Simulation summary

SnGeTe2 (Pm) by hybrid DFT (HSE06) => calculated E_g^dir 0.25 eV
TiNbFe4Sn2 (P4/mmm) by DFT (r2SCAN) => shear modulus G 81 GPa, tensile modulus 203 GPa
BaMn2N2 (I4/mmm, tetragonal) by DFT (r2SCAN) => calculated bandgap 0.33 eV
TiO(SO3) (R-3m, rhombohedral) by r²SCAN+U+rVV10 => density 2.74 g cm⁻³, signed distance to the hull of all other phases (positive above) 293 meV atom⁻¹
FeAgAl2 (P4/mmm, tetragonal) by DFT (r2SCAN) => density 6.54 g cm⁻³, signed distance to the hull of all other phases (positive above) 5 meV atom⁻¹, cohesive energy (E_coh) 3.87 eV atom⁻¹, density of states at the Fermi energy 0.11 per eV per atom
β-gallium(II) selenide by r²SCAN+rVV10 => magnetic moment 0.00 μB per atom
Bi2MnO4 (P2_1/c, monoclinic) by DFT (r2SCAN) => largest site-resolved magnetic moment 4.13 μ_B, saturation magnetization 0.00 T, magnetic energy difference ΔE = E_other − E_FM (lowest-energy other order) -40 meV per magnetic atom
Zr2S5 (R-3m, rhombohedral) by r²SCAN+rVV10 => magnetic moment 0.00 μB per atom
NaLiCdSiSe4 (Pc, monoclinic) by r²SCAN+rVV10 => volume per atom 25.6 A^3/atom
CaLa3Mg5 (Immm, orthorhombic) by DFT (r2SCAN) => volume per atom 30.6 A^3/atom
Ta3Mo3C (P4/mmm, tetragonal) by DFT (r2SCAN) => E_f -0.33 eV atom⁻¹
TaPd2Se4 (Pnma, orthorhombic) by r²SCAN+rVV10 => volume per atom 20.9 A^3/atom
Mo4TcO14 (R-3m, rhombohedral) by r²SCAN+U, by a search for non-collinear orders => net magnetic moment (non-collinear calculation) 0.00 μB per formula unit
AgFe2SnC2O4F12 (C2/m, monoclinic) by r²SCAN+rVV10 => compression modulus 46 GPa
Cu4Fe2O5 (I-42d, tetragonal) by r²SCAN+U => calculated E_g^dir 1.02 eV
WMoO6 (P2_1/c, monoclinic) by r²SCAN+U => magnetic moment 0.00 μB per atom
LaCoB4 (Pbam, orthorhombic) by DFT (r2SCAN) => shear modulus G 120 GPa, tensile modulus 293 GPa
La3O4 (R-3m) by DFT (r2SCAN) (remark: the magnetic order is undecided) => magnetic moment 0.07 μB per atom
SnIr2O7 (P2_1/c, monoclinic) by r²SCAN+rVV10 => calculated E_g^dir 0.14 eV
germanium diphosphide (Pbam, orthorhombic) by evGW0 from r²SCAN => E_g^dir (evGW₀) 2.15 eV
(210)-oriented Mg4(CN2)N2 surface (Pnma, orthorhombic) by DFT (r2SCAN) => γ_surf 1.05 J/m^2
Ti3B (I4/mmm, tetragonal) by DFT (r2SCAN) => volume per atom 14.1 A^3/atom
B27 iron monoboride by DFT (r2SCAN) => magnetic moment 0.00 μB per atom; vs expt.: saturation moment per atom = 0.56 μB (FeB type, bulk magnetic measurements)
CrV(PO4)N (C2) by DFT (r2SCAN) => density 4.03 g cm⁻³, cohesive energy (E_coh) 5.50 eV atom⁻¹